DFT results

The reaction Mo(cht)(CO)3 → Mo(cht)(CO)2* + CO (Mo(cht)(CO)3 = tricarbonyl(cycloheptatriene)molybdenum) at a full inhibitor layer of acetic acid (bound by AcOH + OH* → C2H3O2* + H2O; 3.4 per nm²) on a-SiO<sub>2</sub> slab with 4.1 surface OH per nm² (1.45 nm² supercell, gas pressure 10 Pa) was studied in transition-state theory on optB88-vdW//r²SCAN+rVV10 (remark: not checked against measurements; a spectator ligand has slipped on or left its metal; a structure isn't fully relaxed; from a constrained structure, not a true saddle; one patch of a glass that a learned potential made; the slab has a lower form; with estimated vibrations), where its lg(k/s⁻¹) for the reaction starting from the adsorbed state, 250 °C equals -8.4. Within transition-state theory on HSE06-D3(BJ)//r²SCAN+rVV10, the reaction [C5H7O2]* + Ti(NMe2)4 → NMe2* + [C5H7O2]Ti(NMe2)3 (Ti(NMe2)4 = tetrakis(dimethylamido)titanium) at a full inhibitor layer of acetylacetone (enol) (bound by Hacac + NH2* → C5H7O2* + NH3; 3.4 per nm²), less one molecule per cell, on amorphous Si3N4 with 4.3 NH2 and 4.3 NH per nm² (1.16 nm² cell, gas at 10 Pa) (remark: not checked against measurements; from a constrained structure, not a true saddle; its edge-sharing tetrahedra may be unusually reactive; one patch of a glass that a learned potential made; the slab has a lower form; with estimated vibrations) is found to have a lg(k/s⁻¹) for the reaction starting from the adsorbed state, 250 °C of -25.3. The reaction MoO2Cl2 → MoO2Cl* + Cl* at a full inhibitor layer of butylphosphonic acid (bound by BuPO3H2 + OH* → PC4H10O3* + H2O; 3.3 per nm²) on amorphous HfO2 with 6.7 OH per nm² (1.19 nm² cell, gas at 10 Pa) was studied in transition-state theory on rev-vdW-DF2//r²SCAN+rVV10 (remark: not checked against measurements; an unconfirmed saddle; one patch of a glass that a learned potential made; with estimated vibrations), where its lg(k/s⁻¹) for the reaction starting from the adsorbed state, 400 °C equals 7.8. Within transition-state theory on optB88-vdW//r²SCAN+rVV10, the reaction O-H* + MoCl5 → O-MoCl4* + HCl at a full inhibitor layer of pivalic acid (bound by tBuCOOH + OH* → C5H9O2* + H2O; 3.6 per nm²) on a-Al<sub>2</sub>O<sub>3</sub> slab with 7.2 surface OH per nm² (1.11 nm² supercell, gas pressure 10 Pa) (remark: not checked against measurements; from a constrained structure, not a true saddle; one patch of a glass that a learned potential made; the slab has a lower form; with estimated vibrations) is found to have a lg(k/s⁻¹) for the reaction starting from the adsorbed state, 400 °C of -23.7.